ordered Sb₂S₁.₅Te₁.₅ (space group #12) by PBE+D3(BJ) → volume 28.2 Å³/atom